Simulation summary

Formula	Symmetry	System	Method	Remark	Result
a-SiO<sub>2</sub> (4.1 OH/nm²)	-	band of the scissor of CH2 bonded to C and Si (one mode per cell) at the reacting site after the step O-H* + Si(nPr)(OMe)3 → O-Si(nPr)(OMe)2* + MeOH, 1.5 nm² surface cell	rev-vdW-DF2	such values missed their lab check in r2SCAN+rVV10; one small patch, and a learned potential made the glass; the product may have lower forms	harmonic wavenumber 1389 cm-1
β-Si3N4(0001) with 6.0 NH2 and 6.0 NH per nm²	-	band of the Mo-N stretch of N bonded to Mo and Si (mixed with the twist of NH2 bonded to two Si; Si-N stretch of N bonded to Mo and Si; one mode per cell) at the reacting site before the step N-MoF5* + N2H4 → N-MoF4(NHNH2)* + HF (earlier: MoF6 binds at N-H and loses F as HF; one surface proton had also moved), 1.5 nm² cell	DFT (PBEsol)	such values missed their lab check in r2SCAN+rVV10	harmonic wavenumber 1070 cm-1
hydroxyl-covered (0001) face of alpha-Al<sub>2</sub>O<sub>3</sub> with 15.3 bridged OH groups/nm²	-	band of the O-H stretch of weakly hydrogen-bonded OH bonded to two Al (3 modes per cell) at the reacting site after the step O-H* + MoCl5 → O-MoCl4* + HCl, 1.4 nm² surface cell	DFT (PBEsol)	such values missed their lab check in r2SCAN+rVV10; the product may have lower forms	harmonic wavenumber (intensity-weighted mean) 3572 cm-1
AlN(10-10) with 1 ML NH<sub>2</sub> atop surface Al and 1 ML H atop surface N (one per site)	-	band of the C-H stretch of CH3 bonded to N (the highest in wavenumber of 3 such; 3 modes per cell) at the reacting site after the step N-H* + Hf(NMe2)4 → N-Hf(NMe2)3* + HNMe2, 0.9 nm² surface cell	rev-vdW-DF2	the product may have lower forms	harmonic wavenumber (intensity-weighted mean) 3011 cm-1
bare Si(100), with buckled dimers (p(2×2))	-	band of the antisymmetric C-H stretch of CH3 bonded to N (the lower in wavenumber of 2 such; 2 modes per cell) at the reacting site after the step SiMe3(NMe2) → SiMe3* + NMe2*, 1.2 nm² cell	rev-vdW-DF2	the product may have lower forms	harmonic wavenumber (intensity-weighted mean) 2906 cm-1
GaN(10-10), with one OH on each top Ga and one H on each top N	-	band of the antisymmetric Ga-N stretch of NH bonded to three Ga (mixed with the skeletal bend at NH bonded to three Ga; skeletal bend at Ga bonded to three N and O; 11 modes per cell), 1.0 nm² cell	r2SCAN+rVV10	less sure, as it couples to atoms that were held	harmonic wavenumber (intensity-weighted mean) 597 cm-1; harmonic wavenumber with D in place of H 553 cm-1
germanium	-	interstitial F (F<sub>i</sub>), at the measured lattice, charge +1, C2 symmetry, local vibrational mode: the only one, an asymmetric Ge-F-Ge stretch	DFT (r2SCAN)	-	harmonic wavenumber 512 cm-1; harmonic wavenumber (64-site cell, one k-point) 507 cm-1
zinc-blende Si<sub>0.5</sub>Ge<sub>0.5</sub>	-	H–Sn complex (H<sub>i</sub>–Sn<sub>Ge</sub>), an ordered alloy, charge -1, C3v symmetry, local vibrational mode: the highest of 4, mainly a stretch of Si-H	RPBE at r2SCAN's lattice	the cell may be too small; rough, as the stretch pulls hard on its neighbours	harmonic wavenumber (64-site cell, one k-point) 1452 cm-1
hydroxylated (-111) face of monoclinic-phase HfO<sub>2</sub> with singly coordinated OH at 2.3 nm⁻² and bridging OH at 2.3 nm⁻²	-	band of the bend of OH bonded to two Hf (the 4th highest in wavenumber of 4 such; one mode per cell) at the reacting site before the step (O)2HfCl2* + H2O → (O)2HfCl(OH)* + HCl (earlier: HfCl4 binds at O-H and loses Cl as HCl, then the grafted group loses Cl as HCl to another O-H), 1.3 nm² surface cell	rev-vdW-DF2	such values missed their lab check in r2SCAN+rVV10	harmonic wavenumber 743 cm-1
Cu2O	Pn-3m	N on O's site next to N on O's site, charge -1, D2d symmetry, local vibrational mode: the 2nd highest of 3, 2-fold degenerate	DFT (r2SCAN)	its lab check passed, but had no case like this; a nearby empty level may soften the modes too much	harmonic wavenumber 698 cm-1; harmonic wavenumber (from the fewer displacements used to compare functionals) 701 cm-1; harmonic wavenumber (¹⁵N in place of ¹⁴N at both of the defect's N) 680 cm-1
gallium arsenide	-	H–N complex (H<sub>i</sub>–N<sub>As</sub>), charge +1, C3v symmetry, local vibrational mode: the 2nd highest of 4, a bend or wag of H across its bond to N, 2-fold degenerate	HSE06 at r2SCAN's lattice	-	harmonic wavenumber (64-site cell, one k-point) 899 cm-1
hafnon (hafnium silicate)	-	P–N complex (PSi–NO), charge -2, Cs symmetry, local vibrational mode: the 3rd highest of 3, in a phonon gap	DFT (r2SCAN)	its lab check passed, but had no case like this	harmonic wavenumber 780 cm-1; harmonic wavenumber (¹⁵N in place of ¹⁴N at the defect's N) 772 cm-1; harmonic wavenumber (¹⁸O in place of ¹⁶O at an O 2.54 Å from the defect's N) 761 cm-1
HfZrO4	Pc	interstitial N, polar orthorhombic phase, Hf and Zr in alternate (001) planes, charge 0, at a 3-fold site of O, C1 symmetry, local vibrational mode: the only one, mainly a stretch of O-N	PBEsol at r2SCAN's lattice	its lab check passed, but had no case like this	harmonic wavenumber 1141 cm-1
4H-SiC	P63mc	vacancy of C next to interstitial H, 4H polytype, charge 0, Cs symmetry, local vibrational mode: the highest of 2, mainly a stretch of Si-H	DFT (r2SCAN)	rough, as the stretch pulls hard on its neighbours	harmonic wavenumber 1402 cm-1; harmonic wavenumber (96-site cell, one k-point) 1364 cm-1; harmonic wavenumber (D in place of the defect's H) 1023 cm-1; harmonic wavenumber (³⁰Si in place of ²⁸Si at a Si 1.59 Å from the defect's H) 1401 cm-1
gaseous InHF⁺	-	singlet, cation of: fluorohydridoindium	ωB97X-D3(BJ)	-	harmonic wavenumber (mode 1 of 4 in ascending order) 463 cm-1; harmonic wavenumber (mode 2 of 4 in ascending order) 468 cm-1; harmonic wavenumber (mode 3 of 4 in ascending order) 719 cm-1; harmonic wavenumber (mode 4 of 4 in ascending order) 2091 cm-1
gaseous PtBr2⁻	-	doublet, anion of: platinum dibromide	ωB97X-D3(BJ)	-	harmonic wavenumber (mode 1 of 4 in ascending order) 46 cm-1; harmonic wavenumber (mode 2 of 4 in ascending order) 63 cm-1; harmonic wavenumber (mode 3 of 4 in ascending order) 199 cm-1; harmonic wavenumber (mode 4 of 4 in ascending order) 254 cm-1
zinc oxide	-	H–Na complex (H<sub>i</sub>–Na<sub>Zn</sub>), charge 0, Cs symmetry, local vibrational mode: the highest of 4, mainly a stretch of O-H	RPBE at r2SCAN's lattice	-	harmonic wavenumber 3499 cm-1
gaseous BF2Br⁺	-	doublet, cation of: bromodifluoroborane	ωB97X-D3(BJ)	-	harmonic wavenumber (mode 1 of 6 in ascending order) 209 cm-1; harmonic wavenumber (mode 2 of 6 in ascending order) 282 cm-1; harmonic wavenumber (mode 3 of 6 in ascending order) 518 cm-1; harmonic wavenumber (mode 4 of 6 in ascending order) 552 cm-1; harmonic wavenumber (mode 5 of 6 in ascending order) 1144 cm-1; harmonic wavenumber (mode 6 of 6 in ascending order) 1681 cm-1
gaseous SrH2⁺	-	doublet, rearranged, cation of: strontium dihydride	ωB97X-D3(BJ)	-	harmonic wavenumber (mode 1 of 3 in ascending order) 279 cm-1; harmonic wavenumber (mode 2 of 3 in ascending order) 426 cm-1; harmonic wavenumber (mode 3 of 3 in ascending order) 4354 cm-1
Ru(0001) (clean)	-	band of the twist of NH2 bonded to two Ru (one mode per cell) at the reacting site after the step NH3 → NH2* + H* (NH3 dissociates at a bond to H), 1.0 nm² surface cell	DFT (PBEsol)	such values missed their lab check in r2SCAN+rVV10; the product may have lower forms	harmonic wavenumber 614 cm-1
gaseous FCO⁺	-	singlet, cation of: fluoroformyl radical	ωB97X-D3(BJ)	-	harmonic wavenumber (mode 1 of 4 in ascending order) 594 cm-1; harmonic wavenumber (mode 2 of 4 in ascending order) 595 cm-1; harmonic wavenumber (mode 3 of 4 in ascending order) 1239 cm-1; harmonic wavenumber (mode 4 of 4 in ascending order) 2542 cm-1
IGZO	P2/m, #10	W–N complex (WIn–NO), Ga and Zn ordered in rows, charge +2, Cs symmetry, local vibrational mode: the only one, mainly a stretch of W-N	PBEsol at r2SCAN's lattice	its lab check passed, but had no case like this	harmonic wavenumber 887 cm-1
hydroxylated MgO(111), with 13.1 bridging OH per nm²	-	band of the O-H stretch of OH bonded to three Mg (6 modes per cell) at the reacting site before the step O-H* + HfCl4 → O-HfCl3* + HCl, 0.9 nm² surface cell	r2SCAN+rVV10	such values missed their lab check in r2SCAN+rVV10	harmonic wavenumber (intensity-weighted mean) 3903 cm-1; anharmonic wavenumber (Morse estimate) 3715 cm-1; harmonic wavenumber with D in place of H 2842 cm-1
clean Si0.75Ge0.25(001)-2×1	-	band of the scissor of SiH2 bonded to two Si (mixed with the scissor of SiH2 bonded to Si; one mode per cell) at the reacting site after the step Si2H6(g) → Si2H5* + H* (at the two atoms of one dimer (bare Si and bare Si)), 2.4 nm² surface cell	r2SCAN+rVV10	the product may have lower forms	harmonic wavenumber 912 cm-1; harmonic wavenumber with D in place of H 663 cm-1
Mo(110) (clean)	-	band of the rock of CH2 bonded to C and S (mixed with the rock of CH3 bonded to C; one mode per cell) at the reacting site after the step EtSH → SEt* + H* (EtSH dissociates at a bond to H), 1.1 nm² surface cell	r2SCAN+rVV10	such values missed their lab check in r2SCAN+rVV10; the product may have lower forms	harmonic wavenumber 762 cm-1; harmonic wavenumber with D in place of H 566 cm-1
Co(0001), with a full layer of H in fcc hollows	-	band of the in-plane vibration of H bonded to three Co (the 4th highest in wavenumber of 4 such; 6 modes per cell), 0.8 nm² surface cell	rev-vdW-DF2	such values missed their lab check in r2SCAN+rVV10	harmonic wavenumber (intensity-weighted mean) 909 cm-1
indium phosphide	-	O–N complex (OP–NP), charge 0, Cs symmetry, local vibrational mode: the 2nd highest of 6	HSE06 at r2SCAN's lattice	-	harmonic wavenumber (64-site cell, one k-point) 448 cm-1
gaseous GaClI	-	name: chloroiodogallium	ωB97X-D3(BJ)	-	harmonic wavenumber (mode 1 of 3 in ascending order) 90 cm-1; harmonic wavenumber (mode 2 of 3 in ascending order) 243 cm-1; harmonic wavenumber (mode 3 of 3 in ascending order) 410 cm-1
cubic yttrium oxide	-	Si-for-Y substitution (SiY), charge +1, C2 symmetry, local vibrational mode: the highest of 4	PBEsol at r2SCAN's lattice	its lab check passed, but had no case like this	harmonic wavenumber 754 cm-1
beta-gallium oxide	-	N–C complex (NO–CO), charge -1, at a 3-fold site of O, C1 but nearly Cs symmetry, local vibrational mode: the highest of 2	RPBE at r2SCAN's lattice	its lab check passed, but had no case like this; may lie within the host's longitudinal optical band	harmonic wavenumber 820 cm-1